{"compound": "MgLaPd2Zn", "space_group": "I-4m2, No. 119", "system": "neutral vacancy on the Mg sublattice (V(Mg)), 25-atom cell", "method": "GGA-PBEsol", "electronic density of states near the Fermi level (within about 0.4 eV) [states/eV per atom]": 0.491}
{"compound": "TiZnGa", "space_group": "P-6m2, No. 187", "system": "neutral Ga-on-Zn antisite (Ga(Zn)), 36-atom cell, from the pure elements", "method": "r²SCAN", "defect formation energy [eV]": -0.1}
{"compound": "LaYO3", "space_group": "P-6m2", "system": "neutral O vacancy, 30-atom cell", "method": "DD-RSH-CAM", "remark": "doubtful: the moment doesn't fit the electron count, so bands are partly filled on this k-mesh", "computed widest band gap in the vicinity of the Fermi level [eV]": 2.966, "computed energy gap between occupied and unoccupied states [eV]": 0.000, "total spin moment per cell [Bohr magnetons]": 1, "highest spin moment of any atom [Bohr magnetons]": 0.028}
{"compound": "Au3AgIn5", "space_group": "I-4m2", "system": "(100) surface, 6.9 Å film", "method": "HSE", "remark": "doubtful: it includes the strain energy of another functional's geometry", "surface energy per unit area [J/m^2]": 0.6}
{"compound": "VRh2Ga", "space_group": "P4/mmm", "system": "(110) surface, 7.9 Å film", "method": "r²SCAN", "electronic density of states near the Fermi level (within about 0.2 eV) [states/eV per atom]": 0.787}
{"compound": "BiTe2Br4", "space_group": "P-1, No. 2", "system": "sheet, 2 layers", "method": "r2SCAN+D3(BJ)", "VBM depth below vacuum [eV]": 6.8}
{"compound": "CrZn4Ir4", "space_group": "Cm, No. 8", "method": "LDA", "remark": "doubtful: it includes the strain energy of another functional's geometry", "energy relative to the composition-weighted average of CrIr8 and CrZn8 in their I4/mmm forms [meV per atom]": -98.50}
{"compound": "Cu7Zn2Ga2(010) surface", "space_group": "Imm2, No. 44", "system": "5.4 Å film", "method": "HSE", "WF [eV]": 4.3}